r²SCAN gives MgNbO₃ (P1̄) a volume of 11.1 Å³/atom. DFT (r2SCAN) gives AgMnF3 (R-3c) (start: r²SCAN) a band gap of the r2SCAN run from which G0W0 starts of 0.92 eV. r²SCAN gives CoSbTe (P2₁3) a density of 8.39 g/cm³, an energy above competing phases of 43 meV/atom and a cohesive energy of 3.32 eV/atom. Experimentally, CoSbTe (marcasite type, Pnnm) has a density of 8.11 g/cm³ (298 K, X-ray density). PBEsol predicts that H₂Mn₂V (P3̄m1) has a volume of 7.6 Å³/atom.